According to PET-OMAD-S (machine-learned potential), Ge2MoNb3Si2 [Pmm2] (remark: doubtful: it relaxed to a cell whose proportions differ from the given one's by over 8%) has a Voigt–Reuss–Hill shear modulus of 46.19 GPa, a Young's modulus E in the Hill approximation of 125.7 GPa, a Poisson's ratio (Voigt–Reuss–Hill average) of 0.361, a polycrystalline longitudinal elastic wave velocity vl of 5.327 km/s, a transverse sound velocity vt of the polycrystalline aggregate of 2.485 km/s and a ΘD (elastic) of 330.7 K.

According to DFT-r2SCAN, AlCdCuS3 [Cm] has a Voigt–Reuss–Hill shear modulus of 27.86 GPa, a Young's modulus E in the Hill approximation of 74.47 GPa, a Poisson's ratio (Voigt–Reuss–Hill average) of 0.337, a polycrystalline longitudinal elastic wave velocity vl of 5.289 km/s and a transverse sound velocity vt of the polycrystalline aggregate of 2.624 km/s.

According to PET-OMat-S (machine-learned potential), Au2In4Ni [R-3m] has a Voigt–Reuss–Hill shear modulus of 14.70 GPa, a Young's modulus E in the Hill approximation of 40.93 GPa, a C11 of 75.37 GPa, a C12 of 58.46 GPa, a C13 of 52.48 GPa and a C33 of 93.80 GPa.

According to PET-OMat-S (machine-learned potential), BiGaTe2 [R-3m] has a Voigt–Reuss–Hill shear modulus of 19.47 GPa, a Young's modulus E in the Hill approximation of 47.20 GPa, a C11 of 56.90 GPa, a C12 of 13.06 GPa, a C13 of 18.60 GPa and a C33 of 35.39 GPa.